Q: What does r²SCAN give for an Ir-on-Si substitution (IrSi) in α-quartz SiO2 (P3221, trigonal) (net magnetization 2 μB (q = +1), 3 μB (q = 0), metastable geometry for q = +1) (remark: such energies were too low in their lab check)?
A: The vertical emission energy if radiative (electron capture at charge +1) is 4.28 eV, the vertical photoionization energy (electron release from charge 0) is 6.47 eV, the vertical emission energy if radiative (hole capture at charge 0) is 0.14 eV and the vertical photoionization energy (hole release from charge +1) is 2.33 eV.

Q: What does ωB97M-V/C-PCM//B3LYP-D4 give for the aqueous cleavage of the Al-N bond of Al(OH)2(H2O)-NHAl(OH)2(H2O) (a cluster model of AlN) by Cl⁻ (3 further explicit waters, etchant at 1 mol/L, a path on which the metal first binds the new group) (remark: this method missed its lab check; in ωB97M-V/SMD it lies below a neighboring minimum, so is no barrier from that side; includes the metal's uptake of water; the metal may hold too few waters; forms with a further bridge, which can be much lower, were left out)?
A: The Gibbs energy of the first transition state relative to the separated reactants (Al-Cl forms, 25 °C) is 8.2 kJ/mol.

Q: What does LDA give for rutile TiO2 with 1 Ti replaced by Al and 1 interstitial hydrogen in a supercell of 8 formula units (most energetically favorable configuration examined, (101) film epitaxially constrained to the SnO2 lattice, symmetry P1) (remark: not checked against measurements; for one orientation of the dopants)?
A: The calculated band gap is 2.27 eV.

Task: estimate the HSE06 on r2SCAN geometries result for an O atom (bonded to 1 In, 1 Ga and 2 Zn; 3.53 Å from the defect) at an O vacancy holding one H (charge +1; as H on metal; the missing O was bonded to 1 In, 1 Ga and 1 Zn; nearest metals Ga at 2.0 Å, Zn at 2.0 Å, In at 2.5 Å, Zn at 3.2 Å and In at 3.4 Å) in InGaZnO4 in the amorphous phase (remark: such values missed their lab check; a learned potential made the glass).
Answer: quadrupole coupling C_Q of ¹⁷O -2.33 MHz

Q: What does r²SCAN give for a Zn atom (bonded to 4 O; 3.81 Å from the defect) at interstitial H (charge -1; as H on metal; nearest metals Zn at 1.7 Å, In at 1.9 Å, Zn at 2.8 Å, Zn at 2.9 Å and Zn at 3.2 Å) in amorphous In-Ga-Zn oxide (In:Ga:Zn = 1:3:6) (remark: not checked against measurements; a learned potential made the glass; usually not the lowest form at this charge; without the cell's charged background, about 0.2 eV higher per unit of positive charge; with the core hole its sign may differ)?
A: The initial-state Zn 1s binding-energy shift (relative to its element's mean in the defect-free film) is -0.08 eV and the initial-state Zn 1s binding-energy shift (relative to the same atom without the defect) is -0.10 eV.

Q: What does r²SCAN give for the (32-52) twin boundary in hcp Hf (remark: this method missed its lab check; a lower structure may exist; may depend on the cell's size)?
A: The grain boundary energy is 0.942 J/m² and the excess volume per area is 0.02 Å.

Q: What does PBE0-D3(BJ)//ωB97X-D3(BJ) give for GeF(NH2)2⁻ formation by electron attachment to gas-phase GeF2(NH2)2 with loss of a neutral fluorine atom (remark: not checked against measurements)?
A: The thermochemical threshold energy at 0 K is 3.36 eV.

Task: estimate the DD-PBE0 on HSE06 geometries result for the Ge–F complex (Ge_In–F_i) in cubic In2O3 (charge +1, spin 1/2, on the In site with 6 O at a mean 2.18 Å, about C1 symmetry, nucleus: Ge with 6 O at 1.86 to 2.00 Å, part of the defect, 1.89 Å from the atom with the most spin) (remark: a lower, rearranged state exists).
Answer: quadrupole coupling eQVzz/h of ⁷³Ge 18.0 MHz and net spin on the atom (in its Voronoi cell) -0.011 electrons

Task: estimate the HSE06 on r2SCAN geometries result for one impact of a neutral 25 eV Ar atom on clean m-HfO2(-111) (incident along the normal, on a line that passes 0.83 Å from O 1.0 Å below the top and 1.46 Å from Hf 1.5 Å below the top, slab at 0 K, at the moment of the greatest force on the projectile) (remark: not checked against measurements; one trajectory, not a mean).
Answer: potential energy (relative to the slab at rest and the projectile far away) 14.33 eV

Task: estimate the scalar-relativistic r2SCAN result for a free pair of neutral beryllium and xenon atoms (best candidate found for the electronic ground state).
Answer: energy of the next electron configuration found above the lowest (1.2 Å apart) 0.02 eV, energy of the next electron configuration found above the lowest (1.3 Å apart) 0.05 eV, energy of the next electron configuration found above the lowest (1.4 Å apart) 0.03 eV, energy of the next electron configuration found above the lowest (1.5 Å apart) 0.01 eV, energy of the next electron configuration found above the lowest (1.8 Å apart) 0.09 eV and energy of the next electron configuration found above the lowest (2 Å apart) 0.34 eV

Task: estimate the r²SCAN result for a freestanding 2.32 nm thick membrane with (110) surface orientation, made of RhAl (Pm-3m, cubic) (thickness of 11 atomic planes) (remark: this method missed its lab check on elements' work functions).
Answer: work function 4.95 eV

Q: What does optB88-vdW//r2SCAN+rVV10 give for MoO2Cl2 adsorbed on a full inhibitor layer of ethanol (bound by EtOH → C2H5O* + ½ H2; 5.4 per nm²) on clean cobalt (0001) surface (in-plane cell area 1.47 nm²) (remark: not checked against measurements; it binds more strongly between the inhibitors; the adsorbed precursor is ionized, so this holds only at about one per cell)?
A: The molecular adsorption energy (negative if bound) is -0.87 eV.

Q: What does ωB97M-V//ωB97X-D3(BJ) give for the gas-phase dissociation TeOF3⁺ → TeF3⁺ + O (remark: not checked against measurements; a ground state's spin is unsure)?
A: The dissociation energy at 0 K is 0.43 eV.

Task: estimate the B3LYP-D4/C-PCM result for the second transition state in the aqueous cleavage of the Si-N bond of Si(NH2)(OH)2-N(SiH3)2 (a cluster model of silicon nitride) by F⁻ (3 further explicit waters, etchant at 1 mol/L, associative path; at this point: Si-N breaks).
Answer: Si-N distance (bond to the leaving group) 2.466 Å and magnitude of the imaginary frequency 162 cm-1

Task: estimate the ωB97M-V//ωB97X-D3(BJ) result for the gas-phase dissociation nPrNH2 → C2H5 + CH2NH2 (parent molecule: propylamine) (remark: not checked against measurements).
Answer: bond dissociation energy at 0 K 3.40 eV

Task: estimate the r2SCAN-D4//ωB97X-D3(BJ) result for the gas-phase reaction Si(CH3)2(N(CH3)2)2 + cyclo[OSiH2OSiH2] → Si(CH3)2(N(CH3)2)(OSiH2OSiH2N(CH3)2) (second reactant: a molecular model of a siloxane ring of two Si; surface modeled: silica) (remark: not checked against measurements).
Answer: activation enthalpy at 298 K (from separated reactants, singlet path) 7.7 kJ/mol

Q: What does ωB97X-D3(BJ) give for the post-reaction complex of the silylation Co(CH2CHCH2)(CO)3 + SiH4 → Co(SiH3)(CO)3 + CH3CHCH2 in the gas phase (singlet state)?
A: The Co-C distance (bond that the reaction breaks) is 2.09 Å, the Co-C Mayer bond order (bond that the reaction breaks) is 1.15, the H-Si distance (bond that the reaction breaks) is 4.46 Å, the H-Si Mayer bond order (bond that the reaction breaks) is 0.00, the Co-Si distance (bond that the reaction forms) is 2.29 Å and the Co-Si Mayer bond order (bond that the reaction forms) is 0.81.

Task: estimate the HSE06 result for P on S's site beside a vacancy of S across the layer in free-standing monolayer 2H-MoS2 (remark: such values missed their lab check).
Answer: transition level above valence band (+1/0) 0.21 eV, transition level below conduction band (+1/0) 2.02 eV, transition level relative to the vacuum level (+1/0) -6.17 eV, transition level above valence band (0/-1) 1.15 eV, transition level below conduction band (0/-1) 1.07 eV and transition level relative to the vacuum level (0/-1) -5.22 eV

Task: estimate the transition-state theory on ωB97M-V//r2SCAN+rVV10 result for the reaction Mo(CO)6 → MoC6O6(NH2)* (in which the surface's Si-N bond parts, with what it took from the surface in brackets) at a full inhibitor layer of CF3COOH (bound by CF3COOH + NH2* → C2O2F3* + NH3; 3.4 per nm²) on a-Si3N4 surface bearing 4.3 NH2 groups and 4.3 NH groups per nm² (1.16 nm² periodic slab, gas held at 10 Pa) (remark: not checked against measurements; its edge-sharing tetrahedra may be unusually reactive; one patch of a glass that a learned potential made; the slab has a lower form; with estimated vibrations).
Answer: log10 of the rate constant of the reaction from the adsorbed state in s⁻¹ (250 °C) -11.3

Task: estimate the r2SCAN+rVV10 result for a Cl atom (bonded to Si, and to Mo of the surface) of intact adsorbed SiMe3Cl on Mo(110)-(2×1) with 0.5 ML of O in threefold hollow sites (at a coverage of 0.89/nm²) (remark: at best metastable, as a reacted form is lower).
Answer: bond length Cl-Si 2.15 Å, bond length Cl-Mo (to the surface) 2.82 Å and height above the adsorbate-free surface's top heavy atom 1.5 Å

Q: What does r²SCAN give for Al_In at the inversion domain boundary with the IDB* structure on the (10-10) plane in InN (P63mc, hexagonal) (charge state 0) (remark: not checked against measurements)?
A: The segregation energy (on the site nearest the fault plane, negative if bound) is -0.045 eV and the segregation energy (on the lowest site near the fault, negative if bound) is -0.112 eV.

Task: estimate the transition-state theory on rev-vdW-DF2//r2SCAN+rVV10 result for the reaction [CH2O]* + Hf(NMe2)4 → NMe2* + [CH2O]Hf(NMe2)3* (Hf(NMe2)4 = tetrakis(dimethylamido)hafnium) at a full inhibitor layer of trimethoxy(propyl)silane (bound by Si(nPr)(OMe)3 → SiC5H13O2* + CH2O* + ½ H2; 2.0 per nm²) on clean tungsten (110) surface (1.48 nm² periodic slab, gas held at 10 Pa) (remark: not checked against measurements; an unconfirmed saddle; the product can fall back, so it assumes a further step that takes 1 s; with estimated vibrations).
Answer: log10 of the net rate per site in s⁻¹, ignoring competing reactions (150 °C) -31.4, log10 of the net rate per site in s⁻¹, ignoring competing reactions (250 °C) -29.2 and log10 of the net rate per site in s⁻¹, ignoring competing reactions (350 °C) -27.6

Q: What does r2SCAN ΔSCF on r2SCAN+rVV10 geometries give for a surface N atom (bonded to 2 H and Si; level with the surface's top heavy atom; one of 2 alike) of amorphous Si2N2O with 1.7 NH2, 3.4 OH and 3.4 NH per nm² (remark: its lab check passed, but had no case like this; one small patch, and a learned potential made the glass; the surface is metastable, as it has a lower form)?
A: The core-level N 1s binding energy (from the vacuum level, calibrated to one measured line) is 403.89 eV, the core-level N 1s binding-energy shift (relative to the substrate's own line) is 1.70 eV, the initial-state part of the N 1s shift (relative to the substrate's own line) is 0.51 eV and the final-state (screening) part of the N 1s shift (relative to the substrate's own line) is 1.19 eV.

Q: What does r2SCAN+rVV10 give for a lone Zn atom on free-standing graphene with a 4-vacancy cluster comprising one C site and its three adjacent sites (remark: this method missed its lab check; a lower path may be missing)?
A: The energy relative to the free atom (at the transition state for passing through) is 0.57 eV, the energy relative to bulk Zn (at the transition state for passing through) is 2.26 eV and the energy relative to an adatom on the pristine sheet (at the transition state for passing through) is 0.72 eV.

Task: estimate the rev-vdW-DF2 result for Ga on Sn's site in free-standing monolayer SnS (puckered) (remark: a lower bound, as the guest's own compounds aren't counted; not checked against measurements).
Answer: formation energy when neutral (Sn-rich, with Ga from solid Ga) 0.64 eV and formation energy when neutral (S-rich, with Ga from solid Ga) -0.19 eV

Task: estimate the r²SCAN result for an O atom (bonded to 2 Ga and 2 Zn; 3.37 Å from the defect) at interstitial H (charge -1; as a hydroxyl; nearest metals Ga at 2.4 Å, Zn at 2.5 Å, Zn at 2.5 Å, Zn at 2.6 Å and Zn at 3.0 Å) in amorphous GaZnO_x (Ga/Zn = 1/2) (remark: not checked against measurements; a learned potential made the glass; it may ionize in a larger cell; metals trap two of the electrons, and in HSE06 such forms are almost never as stable as charge +1; without the cell's charged background, about 0.2 eV higher per unit of positive charge; with the core hole its sign may differ).
Answer: initial-state O 1s binding-energy shift (relative to its element's mean in the defect-free film) 0.18 eV and initial-state O 1s binding-energy shift (relative to the same atom without the defect) 0.17 eV

Q: What does r2SCAN on r2SCAN+rVV10 geometries give for reacted SbCl3 (split into Sb (on Cu) and 3 × Cl (on Cu)) on adsorbate-free Cu(111) (at a coverage of 1.14/nm²) (remark: other products may be lower)?
A: The work function with the adsorbate is 5.11 eV.

Q: What does HSE06 on r2SCAN geometries give for an O atom (bonded to 4 In; 3.38 Å from the defect) at an O vacancy holding one H (charge -1; as H on metal; the missing O was bonded to 1 Ga and 2 Zn; nearest metals In at 1.6 Å, In at 1.8 Å, Zn at 1.9 Å, Zn at 3.5 Å and In at 3.6 Å) in amorphous phase of In-Ga-Zn-O with 5:1:3 cation stoichiometry (remark: such values missed their lab check; a learned potential made the glass; it may ionize in a larger cell; metals trap two of the electrons, and in HSE06 such forms are almost never as stable as charge +1)?
A: The quadrupole coupling C_Q of ¹⁷O is 1.37 MHz.

Q: What does HSE06 give for ZrO2 in the polar orthorhombic Pca2_1 structure with Y replacing 6.25% of the cations and O vacancies on 1.56% (compensating) and 1.56% (uncompensated) of the O sites (0 GPa, Zr30Y2O62 quasirandom supercell, single configuration, single domain, 1-axis on the long axis, 3-axis on the polarization vector as defined from cubic fluorite) (remark: not checked against measurements)?
A: The elastic constant C44 is 81 GPa, the elastic constant C55 is 69 GPa and the elastic constant C66 is 103 GPa.

Q: What does ωB97M-V//ωB97X-D3(BJ) give for the gas-phase dissociative electron attachment e⁻ + SnMe2 → SnMe⁻ + CH3 (remark: not checked against measurements)?
A: The thermochemical threshold energy at 0 K is 1.54 eV.

Q: What does r²SCAN give for KGa (Pnma, orthorhombic) (lattice constants b < c < a)?
A: The lattice constant a is 10.049 Å, the lattice constant b is 4.471 Å and the lattice constant c is 6.394 Å.

Q: What does a collision-limit estimate on ωB97M-V//PBE0-D3(BJ) give for the gas-phase reaction Hf(CH2tBu)Cl3 → HfCl3 + CH2tBu (remark: not checked against measurements)?
A: The log10 of an upper bound on the high-pressure rate constant in s⁻¹ (200 °C) is -14.8, the log10 of an upper bound on the high-pressure rate constant in s⁻¹ (300 °C) is -8.8 and the log10 of an upper bound on the high-pressure rate constant in s⁻¹ (400 °C) is -4.6.